Computed values

HSE06 gives an In dopant on a Zn site (In$_\text{Zn}$) (site 2 of 2) in MgZnO$_2$ (C222) (1 out of 12) a computed widest band gap in the vicinity of the Fermi level of 3.254 eV and a computed energy separation between the highest filled and lowest empty states of 0.000 eV. In experiments on Mg0.5Zn0.5O (alloy), the band gap is 4.5 eV (film).

r²SCAN gives MnRh6Al5 (Cmmm) a magnetic moment of 0.4 Bohr magnetons per atom.

PBEsol gives a Ru dopant on a Cu site (Ru$_\text{Cu}$) in chalcopyrite CuAlSe$_2$ (1 out of 8) a computed widest band gap in the vicinity of the Fermi level of 0.363 eV and a computed energy separation between the highest filled and lowest empty states of 0.363 eV. In the lab, undoped CuAlSe2 (chalcopyrite, I-42d) shows a band gap of 2.71 eV.

PBEsol gives Zn substituting for Ni in MnRh4NiGa2 (P4/mmm) (1 in 4) a D(E) averaged from about 0.4 eV below to about 0.4 eV above E$_F$ of 0.734 states/eV per atom, a spin polarisation in the vicinity of the Fermi level of 11.45 %, a total spin moment m$_s$ of the cell of 21.64 μ_B and a maximum spin magnetic moment on a single atom of 3.465 μ_B.

r²SCAN gives B substituting for C in Ti2RhC (R-3m) (1 in 7) a D(E) averaged from about 0.4 eV below to about 0.4 eV above E$_F$ of 0.648 states/eV per atom.

r²SCAN predicts that CsMgP (P4/nmm) (remark: doubtful) has a reciprocal of the direction-averaged inverse hole effective mass of 0.917 m₀.

r2SCAN+D3(BJ)+SOC gives a Ra dopant on a Rb site (Ra$_\text{Rb}$) in RbHS (R3m) (1 out of 12) (remark: doubtful: it includes the strain energy of another functional's geometry) a substitution energy of 0.5 eV.

SG4 predicts that a 2D form of CoPtSe$_4$ (C2/m) (1 layer thick) has a computed bandgap of 0.0 eV.